Simulation summary

When a free-standing (111) film of 5 cation layers cut from polar orthorhombic (Pca21) Hf0.5Zr0.5O2 (polar axis c, Hf and Zr in alternate planes, with 4 H2O taken up on each face and 1 × (H⁺ taken off on the positive face and H⁺ added on the negative face) per 45 Å² cell) is calculated with LDA on r2SCAN+rVV10 geometries (remark: not checked against measurements; some molecules are loosely bound and turn easily; sensitive to the arrangement of H), the vacuum level difference between the polar faces (positive minus negative) is 0.96 eV.